With r2SCAN+rVV10, we obtain for La2SnBi4 [I4/mmm, tetragonal] a heat of formation of -0.7 eV atom⁻¹.

With r2SCAN, we obtain for NaLiZn2H6 [C2/c, monoclinic] a heat of formation of -0.2 eV atom⁻¹.